{"formula": "LiLaTe2", "sg": "R-3m", "xc": "r2SCAN", "total magnetic moment per atom [Bohr magnetons per atom]": 0.00}